Computed values

At the Hartree-Fock level, P_Si (site 1 of 3) in silica [C2/m, monoclinic] (1-in-12 replacement) shows a calculated energy separation between the highest filled and lowest empty states of 9.893 eV.
According to DD-r2SCANH, a neutral Sn vacancy (site 2 of 2) in HfSn3O8 [Immm] (24-atom cell) has a calculated energy separation between the highest filled and lowest empty states of 2.872 eV, a total magnetic moment per cell of 4 μB and a maximum local spin moment of 0.924 μB.
At the RS-DDH level, Te_V in lutetium orthovanadate [C2/c, monoclinic] (1-in-4 replacement) shows a calculated energy separation between the highest filled and lowest empty states of 1.966 eV, a total magnetic moment per cell of 1 μB and a maximum local spin moment of 0.216 μB.
At the HISS level, V_Mo× in Mo₂FeCsO₈ [P-3m1, trigonal] (36-atom simulation cell) (remark: not the ground state) shows a calculated energy separation between the highest filled and lowest empty states of 3.888 eV, a total magnetic moment per cell of 15 μB and a maximum local spin moment of 4.208 μB.
At the HSE06 hybrid DFT level, Si_Ga in GaAuZr [Pnma, orthorhombic] (1-in-8 replacement) shows a calculated energy separation between the highest filled and lowest empty states of 0.000 eV.
According to DD-RSH-CAM, Ge_Ag× in Ag₂CaGeF₈ [Cmmm, orthorhombic] (24-atom simulation cell) has a calculated energy separation between the highest filled and lowest empty states of 4.265 eV, a total magnetic moment per cell of 1 μB and a maximum local spin moment of 0.263 μB.
At the WC level, Hᵢ× in Ga₅In₂As₆Sb [Cm, monoclinic] (42-atom simulation cell) shows a calculated energy separation between the highest filled and lowest empty states of 0.000 eV.
According to HSE06+D3(BJ), As_Te (next to 1 Pt and 2 Sn) in PtSnS₂Te₂ [Pm, monoclinic] (1-in-8 replacement) has a calculated energy separation between the highest filled and lowest empty states of 0.000 eV.
According to HSE06 hybrid DFT, V_Cd× (site 2 of 2) in Zn₂HgCd₂Te₅ [Cm, monoclinic] (30-atom simulation cell) has a calculated energy separation between the highest filled and lowest empty states of 0.000 eV.
At the RS-DDH level, Bi_Zn in ZnBF₅ [C2/c, monoclinic] (1-in-4 replacement) shows a calculated energy separation between the highest filled and lowest empty states of 5.362 eV, a total magnetic moment per cell of 1 μB and a maximum local spin moment of 0.233 μB.
According to evGW0@r2SCAN, Se substituting for As in K2SiAs2 [Ibam] (1 in 12) has a calculated energy separation between the highest filled and lowest empty states of 1.052 eV.
According to r2SCAN meta-GGA, Ga6Al2P5Sb3 [R3m] has a calculated energy separation between the highest filled and lowest empty states of 0.000 eV.
At the PBEsol+D3(BJ) level, a neutral Cd interstitial in Cd2Zn4SeTe5 [P3m1] (36-atom cell) shows a calculated energy separation between the highest filled and lowest empty states of 0.022 eV.
According to HSE06 hybrid DFT, V_In× (site 3 of 7) in In₇PAs₄Sb₂ [R3m, rhombohedral] (42-atom simulation cell) has a calculated energy separation between the highest filled and lowest empty states of 0.000 eV.
At the DFT-LDA level, a neutral Ti-on-Ni antisite in Ti3Ni4Si4 [C2/m] (33-atom cell) shows a calculated energy separation between the highest filled and lowest empty states of 0.000 eV.
At the HSE06 hybrid DFT level, a neutral Ge vacancy (site 1 of 3) in SnGe [P21] (24-atom cell) shows a calculated energy separation between the highest filled and lowest empty states of 0.000 eV.
At the rVV10 level, I_Te (next to 3 Sb) in BiSb₂Te₃ [P-3m1, trigonal] (1-in-18 replacement) shows a calculated energy separation between the highest filled and lowest empty states of 0.000 eV.
According to r2SCAN meta-GGA, a neutral As-on-Sb antisite in In4PAs2Sb [P-42m] (32-atom cell) has a calculated energy separation between the highest filled and lowest empty states of 0.021 eV.
According to r2SCAN meta-GGA, Ni substituting for V in Sr3V2O8 [R-3m] (1 in 4) (remark: doubtful: the cell's symmetry or starting geometry may have kept it from a lower structure) has a calculated energy separation between the highest filled and lowest empty states of 0.474 eV.
At the HSE06 hybrid DFT level, Si_O (6-fold site) in hexagonal lanthanum oxide (1-in-18 replacement) (remark: doubtful: the k-mesh, or the interpolation on it, may be too coarse) shows a calculated energy separation between the highest filled and lowest empty states of 0.680 eV.
According to TASK, GeSi₂C₂Sn [P1, triclinic] has a calculated energy separation between the highest filled and lowest empty states of 0.178 eV.
According to DFT (PBEsol), Sn_Ge× (next to 1 Si and 3 Sn) in Sn₃GeSi₂ [Cm, monoclinic] (36-atom simulation cell) has a calculated energy separation between the highest filled and lowest empty states of 0.094 eV.
According to HSE06 hybrid DFT, Br_Te (6-fold site) in pilsenite (Bi₄Te₃) (1-in-12 replacement) has a calculated energy separation between the highest filled and lowest empty states of 0.000 eV.
At the HSE06 hybrid DFT level, V_S× (6-fold site) in NiScLaS₃ [P2₁/m, monoclinic] (24-atom simulation cell) shows a calculated energy separation between the highest filled and lowest empty states of 0.000 eV.